Simulation summary

When an O atom (in C5CrO5; bonded to C; O-C 1.15 Å) of the adsorbed product of the step Cr(CO)6 → Cr(CO)5* + CO on hydroxylated monoclinic HfO2(-111), with 2.3 terminal OH and 2.3 bridging OH per nm² (coverage 0.76 per nm²) is calculated with r²SCAN on r²SCAN+rVV10 geometries (remark: the product may have lower forms), the net Bader charge of the oxygen atom in the ground state is -1.16 e.
We ran r²SCAN on r²SCAN+rVV10 geometries on an O atom (in C3H8O3V; bonded to V; accepting an H bond from O) of the adsorbed product of the step O-VO(OiPr)2* + H2O → O-VO(OH)(OiPr)* + iPrOH (earlier: VO(OiPr)3 binds at O-H and loses OiPr as iPrOH) on SiO2(101) (α-cristobalite, single SiOH: 4.9 nm⁻²) (adsorbate coverage of 0.61 per nm²) (remark: the product may have lower forms) and found that its net Bader charge of the oxygen atom in the ground state is -0.84 e, its atoms-in-molecules (AIM) charge on O with the core vacancy present and its charge counted is -0.53 e and its Bader electron gain ΔN of the adsorbate in response to core ionization (overestimates the transferred charge) is 0.23.